DFT-r2SCAN predicts that the point defect v_{Ge}⁰ (site 8 of 9) in SnGe₉ (space group Cm) (30-atom supercell, Sn-rich conditions) has an E_f of 2.80 eV.
DFT-r2SCAN predicts that the point defect v_{Ga}⁰ in B32 LiGa (32-atom supercell, Li-rich conditions) (remark: doubtful) has an E_f of 0.03 eV.
DFT-PBEsol predicts that the point defect Mo_{Ta}⁰ (next to 6 N) in TaMoCN (space group P6̄m2) (32-site supercell, all Δμ = 0 relative to the elemental phases) has an E_f of 0.83 eV.
DFT-PBEsol predicts that the point defect v_{N}⁰ (site 2 of 6) in InGaN₂ (space group P3m1) (36-site supercell, all Δμ = 0 relative to the elemental phases) has an E_f of 1.60 eV.
DFT (LDA) gives the point defect v_{Ti}⁰ in TiMo (space group Cmmm) (32-atom supercell, Mo-rich conditions) an E_f of 2.69 eV.
DFT (LDA) predicts that the point defect Seᵢ⁰ in Al₂Se₃ (space group R3) (30-atom supercell, Al-rich conditions) (remark: doubtful: it includes the strain energy of another functional's geometry) has an E_f of 1.91 eV.
DFT-PBEsol predicts that the point defect v_{P}⁰ in Al₂NP (space group P3m1) (36-site supercell, all Δμ = 0 relative to the elemental phases) has an E_f of 1.36 eV.
r2SCAN+D3(BJ) predicts that a neutral Se vacancy (next to 3 Hf) in HfTiSe2Te2 (space group P3m1) (24-atom cell, from the pure elements) has an E_f of 4.30 eV.
PET-OMat-S (machine-learned potential) predicts that the point defect Al_{Ga}⁰ (site 1 of 3) in Ga₃Al₄As₇ (space group Cm) (42-site supercell, all Δμ = 0 relative to the elemental phases) has an E_f of -0.29 eV.
DFT-r2SCAN gives the point defect Cuᵢ⁰ in diamond cubic Si (space group Fd3̄m) (54-site supercell, all Δμ = 0 relative to the elemental phases) an E_f of 1.65 eV.
SevenNet-0 (machine-learned potential) gives the point defect Rh_{Ru}⁰ in RuRh (space group R3̄m) (32-atom supercell, Rh-rich conditions) an E_f of 0.12 eV.
PET-OMat-S (machine-learned potential) gives the point defect v_{Zr}⁰ (site 3 of 4) in Zr₆CN₅ (space group P2/m) (24-site supercell, all Δμ = 0 relative to the elemental phases) an E_f of 4.20 eV.
DFT-PBEsol predicts that the point defect v_{Ge}⁰ in GeSi₃O₈ (space group P2/m) (48-site supercell, all Δμ = 0 relative to the elemental phases) has an E_f of 10.95 eV.
DFT-PBE predicts that the point defect v_{Ni}⁰ (site 2 of 2) in Cs₂Ni₃Se₄ (space group Fmmm) (36-site supercell, all Δμ = 0 relative to the elemental phases) has an E_f of 1.44 eV.
vdW-DF-cx predicts that the point defect Ge_{Se}⁰ in GeSe₂ (space group I4̄2d) (24-atom supercell, Se-rich conditions) (remark: doubtful: it includes the strain energy of another functional's geometry) has an E_f of 1.88 eV.
PET-MAD-S 1.6 (machine-learned potential) predicts that the point defect v_{Nb}⁰ in TiNbCN (space group R3m) (28-site supercell, all Δμ = 0 relative to the elemental phases) has an E_f of 3.37 eV.
vdW-DF-C09 gives the point defect v_{C}⁰ (next to 2 Ti and 4 Zr) in Zr₄TiC₅ (space group C2/m) (30-site supercell, all Δμ = 0 relative to the elemental phases) (remark: doubtful: it includes the strain energy of another functional's geometry) an E_f of 1.22 eV.
PET-MAD-S 1.6 (machine-learned potential) predicts that the point defect Pt_{Cu}⁰ (site 1 of 2) in RhPtCu₆ (space group P6̄m2) (24-site supercell, all Δμ = 0 relative to the elemental phases) has an E_f of -0.09 eV.
DFT (LDA) gives the point defect Nᵢ⁰ in pilsenite (Bi₄Te₃) (space group R3̄m) (28-atom supercell, Te-rich conditions) (remark: doubtful: it includes the strain energy of another functional's geometry) an E_f of 2.25 eV.
DFT-PBEsol gives the point defect v_{Ga}⁰ in GaAlSb₂ (space group R3m) (28-site supercell, all Δμ = 0 relative to the elemental phases) (remark: doubtful: it includes the strain energy of another functional's geometry) an E_f of 2.63 eV.
DFT-PBE gives the point defect Ga_{In}⁰ in InGaAl₂O₆ (space group R3) (40-site supercell, all Δμ = 0 relative to the elemental phases) an E_f of -0.76 eV.
PET-OMat-S (machine-learned potential) gives the point defect v_{C}⁰ in H-phase Ti₂AlC (32-site supercell, all Δμ = 0 relative to the elemental phases) an E_f of 2.95 eV.
MACE-MPA-0 (machine-learned potential) predicts that a neutral Ge-on-Si antisite in WGeSi (space group I4mm) (27-atom cell, from the pure elements) has an E_f of 0.59 eV.
MACE-MPA-0 (machine-learned potential) predicts that a neutral O vacancy (next to 2 Al and 1 Sc) in ScAl3O6 (space group Cm) (30-atom cell, from the pure elements) has an E_f of 7.30 eV.